Simulation summary

* tetragonal CeCr2CSi2 (P4/mmm), neutral chromium on the silicon site, 24 atoms per supercell: r²SCAN near-Fermi-level density of states (DOS, window half-width ≈ 0.4 eV) 1.109 states/eV per atom
* CsCl-type VRu, scandium substituting for vanadium, 1 in every 16 substituted: HSE near-Fermi-level density of states (DOS, window half-width ≈ 0.4 eV) 1.012 states/eV per atom
* tetragonal La-Sc-Zn compound LaSc2Zn (P4/mmm), neutral vacant lanthanum site, 32 atoms per supercell: GGA-PBEsol near-Fermi-level density of states (DOS, window half-width ≈ 0.4 eV) 1.263 states/eV per atom
* La2FePdO6 (R-3), neutral Fe-on-La antisite, 30-atom cell: r2SCAN+rVV10 (remark: not the ground state) near-Fermi-level density of states (DOS, window half-width ≈ 0.4 eV) 0.131 states/eV per atom, spin polarisation near the Fermi level -91.21 %, net μ_spin per cell 17 μ_B, largest atomic spin magnetic moment 3.931 μ_B